Calculations on the point defect As_S in a sheet of Hf2SSe3 (25% As-doped) with TASK yield a theoretical largest E_g near the Fermi energy of 1.415 eV and a theoretical energy separation between the highest filled and lowest empty states of 0.000 eV.